First-principles data

At the WC level, Cr2MoCo5 (#65) (remark: doubtful: it includes the strain energy of another functional's geometry) shows a ΔEf of 0.06 eV per atom.
At the HSE06+D3 level, PoBiBr (#156) (+1% [11-20] uniaxial strain) shows a strong-absorption edge at α = 10 × 10⁴ cm⁻¹ of 2.176 eV, a reflectance (589 nm) of 35.92 %, a refractive index n (λ = 589 nm) of 3.947, an imaginary part of the refractive index at 589 nm of 0.406, a refractive index n (λ = 193 nm) of 0.630 and an imaginary part of the refractive index at 193 nm of 1.657.